An O atom (bonded to 1 In and 2 Ga; 3.51 Å from the defect) at an O vacancy holding one H (charge +1; as H on metal; the missing O was bonded to 1 In, 1 Ga and 2 Zn; nearest metals Ga at 1.9 Å, In at 2.3 Å, Zn at 2.6 Å, Zn at 3.1 Å and In at 3.6 Å) in glassy InGaZnO4 was studied in LAK on r2SCAN geometries (remark: such values missed their lab check; a learned potential made the glass; includes a lasting rearrangement of the glass), where its quadrupole coupling C_Q of ¹⁷O equals 3.35 MHz.
Within r2SCAN+rVV10, a free-standing (010) film of 6 cation layers cut from polar orthorhombic (Pca21) HfO2 (polar axis c, with 2 × (O added as a peroxide) on each face per 26 Å² cell) (remark: not checked against measurements; rough) is found to have an energy of a triplet state above the singlet of 2.9 eV.
A C atom (bonded to 3 H and C; one of 6 alike) of intact adsorbed Al(OiPr)3 on (101)-oriented α-cristobalite SiO2 with a single-silanol surface concentration of 4.9 × 10¹⁴ cm⁻² (adsorption density 0.61 nm⁻²) was studied in r2SCAN on r2SCAN+rVV10 geometries, where its Bader charge of C (ground state) equals 0.02 e, its Bader charge of C (with the core hole, counting its charge) equals -1.10 e, its adsorbate's gain of Bader electrons with the core hole (which overstates the charge transfer) equals 0.04 and its range of the initial-state C 1s shifts over the like atoms (highest less lowest) equals 0.24 eV.
Within optB88-vdW//rev-vdW-DF2, CH3C(C)CCH2(a) → CH3CC(a) + CH2C(a) on the ruthenium (0001) surface (remark: the same calculation in rev-vdW-DF2 missed its lab check) is found to have an activation barrier from the adsorbed reactant of 0.92 eV.
cubic InSb [#216] (tensile loading in the [100] direction, uniaxial stress state) was studied in PBEsol (remark: not checked against measurements), where its engineering tensile strain at the peak stress equals 27.5 %.
The reaction Si-H + NH3 → Si-NH2 + H2 of one molecule with one Si-H bond in hydrogenated amorphous silicon carbonitride (SiCN:H) with 21% H (modelled as Si46N32C26H28) (at one 1.48 Å bond picked as typical, with the attacked Si bonded to 1 H, 1 N and 2 C, and the leaving H to 1 Si) was studied in r2SCAN+rVV10 (remark: barely checked against measurements; the glass is a bond-switching model; this glass's gap and easiest reactions may be those of defects; probably about 0.2 eV too low, to judge by coupled cluster on molecules), where its transition-state energy (relative to the free gas and the empty glass) equals 1.91 eV and its activation barrier (from the molecule's lowest state beside the bond) equals 2.31 eV.
a neutral Si atom interacting with a neutral Os atom in vacuum (lowest electronic state found, relative to the separated-atom limit) was studied in scalar-relativistic CCSD(T) (remark: not checked against measurements; lacks spin-orbit coupling, which matters here), where its interaction energy (1.5 Å apart) equals 8.600 eV, its interaction energy (1.6 Å apart) equals 3.513 eV, its interaction energy (1.8 Å apart) equals -2.198 eV and its interaction energy (2 Å apart) equals -4.001 eV.
Within PBEsol, TiO2:La (rutile, 2 La_Ti + 1 V_O in 8 f.u.) (lowest-energy config. found, fully strained (101) epi film on SnO2, SG P1, ideal rutile a, b, c axes) (remark: not checked against measurements; the rutile cell is probably only metastable; the rutile cell is partly reconstructed; for one orientation of the dopants) is found to have a lattice constant a of 5.046 Å, a lattice constant b of 4.811 Å, a lattice constant c of 3.156 Å, a volume per formula unit of 37.13 Å³ and a largest deviation of a cell angle from 90° of 12.5 degrees.
Within ωB97M-V/SMD//B3LYP-D4, the intermediate in the aqueous cleavage of the Ge-O bond of GeH2(GeH3)-OH (a cluster model of germanium) by HF with H3O⁺ (3 further explicit waters, etchant at 1 mol/L, its parts already together, associative path; at this point: adduct) is found to have a Ge-O Wiberg bond order (bond to the leaving group) of 0.20, an intrinsic atomic orbital charge on the central Ge of 0.71 e, an intrinsic atomic orbital charge on the leaving O of -0.74 e and a Ge-F Wiberg bond order (new bond) of 0.45.
Within CCSD(T)//PBE0-D3(BJ), the gas-phase reaction Ti(OMe)4(PMe3) → Ti(OMe)4 + PMe3 (remark: not checked against measurements) is found to have a bond dissociation enthalpy at 298 K of 41.1 kJ/mol.
A surface Si atom (bonded to 3 Si, and to Zn of the adsorbate; 0.2 Å below the adsorbate-free surface's top heavy atom) beside reacted ZnMe2 (split into CH3Zn (on Si) and CH3 (on Si)) on bare Si(100) in the p(2×2) buckled-dimer reconstruction (adsorption density 0.85 nm⁻²) was studied in r2SCAN on r2SCAN+rVV10 geometries (remark: other products may be lower), where its Bader charge of Si (ground state) equals -0.03 e and its Bader charge of Si (with the core hole, counting its charge) equals -1.29 e.
Ge(SiH3)F2-H + OH⁻ (aqueous Ge-H cleavage, SiGe cluster model) (3 added explicit waters, c(etchant) = 1 mol/L, along the associative path) was studied in LC-ωPBE-D3(BJ)/SMD//B3LYP-D4 (remark: this method missed its lab check), where its Gibbs energy of the first intermediate relative to the separated reactants (adduct, 25 °C) equals -47.0 kJ/mol, its Gibbs energy of the second intermediate relative to the separated reactants (with the bond broken and a new group on the center, 25 °C) equals 85.3 kJ/mol, its Gibbs energy of the third transition state relative to the separated reactants (H transfer, 25 °C) equals 87.3 kJ/mol and its Gibbs energy of the product complex relative to the separated reactants (25 °C) equals -67.7 kJ/mol.
Within PBE0-D3(BJ)//ωB97X-D3(BJ), gaseous Si(OMe)2(OtBu) (name: (tert-butoxo)dimethoxosilicon) (remark: not checked against measurements) is found to have a vertical ionization energy of 7.38 eV, an adiabatic ionization energy of 5.89 eV, a vertical electron affinity of 0.32 eV, an adiabatic electron affinity of 1.27 eV and an anion vertical detachment energy of 2.09 eV.
Within CCSD(T)//ωB97X-D3(BJ), the gas-phase dissociative electron attachment e⁻ + GaCl2(OMe) → GaCl2 + OCH3⁻ (remark: not checked against measurements) is found to have a thermochemical threshold energy at 0 K of 2.27 eV.
Within ωB97M-V//ωB97X-D3(BJ), gaseous Ti(MeCp)Br2 (name: dibromo(methylcyclopentadienyl)titanium) (remark: not checked against measurements) is found to have an adiabatic electron affinity of 1.72 eV.
A freestanding 1.35 nm (110) film of cubic Rh [#225] (thickness 10 ML, temperature 300 K, current direction [001]) was studied in PBEsol + non-self-consistent spin-orbit coupling on rescaled r2SCAN geometries (remark: not checked against measurements; functionals differ widely on its moments), where its ballistic conductance per width (Fermi level shifted by -0.2 eV) equals 21.6 G₀/nm, its ballistic conductance per width (Fermi level shifted by -0.1 eV) equals 21.1 G₀/nm, its ballistic conductance per width (Fermi level shifted by +0.1 eV) equals 23.7 G₀/nm and its ballistic conductance per width (Fermi level shifted by +0.2 eV) equals 24.2 G₀/nm.
Within HSE06 + Boltzmann transport with a constant mean free path, Lu2CoGa8 [P4/mmm] (r2SCAN structure) (remark: the same calculation in r2SCAN missed its lab check; so anisotropic that a polycrystal's value can lie far from the mean) is found to have an apparent carrier density from the size of the mean Hall coefficient at 295 K of 2.01 ×10²² cm⁻³ and a Hall mobility at 295 K per nm of mean free path of 2.22 cm²/(V s).
a neutral Ti atom interacting with a neutral Te atom in vacuum (unrestricted formalism, lowest electronic state obtained) was studied in scalar-relativistic r2SCAN, where its expectation value of S² (2 Å apart) equals 2.04 and its expectation value of S² (2.2 Å apart) equals 2.06.
Within PBEsol on r2SCAN geometries, a Cu-on-N substitution in hexagonal TaN [#187] (remark: not checked against measurements; may not be converged with the cell's size) is found to have a solution energy (against bulk Cu and N2) of 8.81 eV.
Within r2SCAN+rVV10, the reaction Si-O + H2O → Si-OH + H-O of one molecule with one Si-O bond in Si2N2O with an amorphous structure (transition state for one representative 1.61 Å bond, attacked Si coordinated to 3 O and 1 N, leaving O coordinated to 2 Si at 122° to that bond) (remark: a learned potential made the glass; the attacked bond doesn't fully break) is found to have an imaginary wavenumber with the rest of the glass held still of 524 cm-1, a distance from the attacked Si to the leaving O of 1.73 Å, a distance from the attacked Si to the molecule's O of 1.95 Å, a distance from the molecule's O to the transferred H of 1.48 Å and a distance from the leaving O to the transferred H of 1.07 Å.
the gas-phase dissociative ionization e⁻ + TiCl3(acac) → TiCl3⁺ + acac + 2 e⁻ (acac: acetylacetonato) was studied in B2GP-PLYP-D3(BJ)//ωB97X-D3(BJ) (remark: not checked against measurements), where its thermochemical threshold energy at 0 K equals 12.87 eV.
Within B3LYP-D4/C-PCM, the NH3-aided aqueous reaction of water with the SiGe model cluster Ge(SiH3)(OH)2-SiH3 that breaks the Ge–Si bond (3 added explicit waters, c(etchant) = 1 mol/L, along the associative path) (remark: this method missed its lab check; ωB97M-V's barriers for Ge and SiGe are far above those from measured etch rates) is found to have a Gibbs energy rise at 25 °C (between the two points that set ωB97M-V's barrier) of 110.2 kJ/mol.
a neutral Ca atom interacting with a neutral Rb atom in vacuum (unrestricted formalism, lowest electronic state obtained) was studied in scalar-relativistic r2SCAN, where its expectation value of S² (0.6 Å apart) equals 0.75, its expectation value of S² (0.7 Å apart) equals 0.75, its expectation value of S² (0.8 Å apart) equals 0.76, its expectation value of S² (0.9 Å apart) equals 0.76, its expectation value of S² (1 Å apart) equals 8.75 and its expectation value of S² (1.1 Å apart) equals 3.79.
The band of the bend of OH bonded to three Y (the lower in wavenumber of 2 such; 6 modes per cell) on hydroxylated bixbyite Y2O3(111) slab carrying 3.1 bridge-bonded OH per nm² (cell area 1.9 nm²) was studied in r2SCAN+rVV10 (remark: such values missed their lab check in r2SCAN+rVV10), where its harmonic wavenumber of the band's lowest mode equals 485 cm-1, its harmonic wavenumber of the band's highest mode equals 515 cm-1, its harmonic wavenumber (as seen by a field normal to the surface) equals 507 cm-1 and its harmonic wavenumber (as seen by a field parallel to the surface) equals 502 cm-1.